Calculations on LiV3O6 [P-1] with r2SCAN meta-GGA yield a total magnetic moment per atom of 0.40 μ_B/atom.
Calculations on RhRuO4 [P21/c] with r2SCAN meta-GGA yield a total magnetic moment per atom of 0.00 μ_B/atom.
With r2SCAN+rVV10, we obtain for Si2O3ClF [P1] a total magnetic moment per atom of 0.00 μ_B/atom.
With r2SCAN meta-GGA, we obtain for hexagonal Zr3RhIr2Al3 [P-62m] a total magnetic moment per atom of 0.00 μ_B/atom.
Calculations on Pa2Re [R-3m] with optB86b-vdW yield a total magnetic moment per atom of 0.00 μ_B/atom.
Calculations on orthorhombic Th3Al4 [Immm] with r2SCAN meta-GGA yield a total magnetic moment per atom of 0.16 μ_B/atom.
With r2SCAN meta-GGA, we obtain for trigonal KScSiO4 [P31c] a total magnetic moment per atom of 0.00 μ_B/atom.
Calculations on FeO2 [Pa-3] with r2SCAN+U (remark: the magnetic order is undecided) yield a total magnetic moment per atom of 0.00 μ_B/atom.
With r2SCAN meta-GGA, we obtain for monoclinic LaCoOs3B4 [P2] a total magnetic moment per atom of 0.00 μ_B/atom.
With r2SCAN meta-GGA, we obtain for cubic Sc3SnC [Pm-3m] a total magnetic moment per atom of 0.00 μ_B/atom.
With r2SCAN meta-GGA, we obtain for hexagonal YAuAl [P-6m2] a total magnetic moment per atom of 0.00 μ_B/atom.
Calculations on monoclinic P4Se5S [Cm] with vdW-DF3-opt2 yield a total magnetic moment per atom of 0.00 μ_B/atom.
Calculations on SbAsO4 [P21/m] with HSE06 hybrid DFT yield a total magnetic moment per atom of 0.00 μ_B/atom.
With r2SCAN meta-GGA, we obtain for orthorhombic Sr2CuF6 [Cmce] (remark: the magnetic order is undecided) a total magnetic moment per atom of 0.11 μ_B/atom.
With r2SCAN+rVV10, we obtain for Gd(OH)2Cl [P21/m] a total magnetic moment per atom of 0.00 μ_B/atom.
Calculations on trigonal AcSiI [P-3m1] with optB86b-vdW yield a total magnetic moment per atom of 0.00 μ_B/atom.
Calculations on orthorhombic ScCrTe3 [Fddd] with r2SCAN meta-GGA yield a total magnetic moment per atom of 0.60 μ_B/atom.
Calculations on tetragonal NbAs [I41md] with r2SCAN meta-GGA yield a total magnetic moment per atom of 0.00 μ_B/atom.
Calculations on CoRh [Pmmn] with DFT (PBEsol) yield a total magnetic moment per atom of 1.02 μ_B/atom.
Calculations on orthorhombic MnPt3O6 [Cmmm] with DFT (PBEsol) yield a total magnetic moment per atom of 0.00 μ_B/atom.
Calculations on Cs3Mn2O5 [I213] with r2SCAN+U yield a total magnetic moment per atom of 0.70 μ_B/atom.
With r2SCAN+rVV10, we obtain for Li2PtI6 [P-31m] a total magnetic moment per atom of 0.00 μ_B/atom.
Calculations on hexagonal V3Fe3BeB2 [P-62m] with DFT (PBE) yield a total magnetic moment per atom of 0.04 μ_B/atom.
With DFT (PBE), we obtain for Te-I a total magnetic moment per atom of 0.00 μ_B/atom.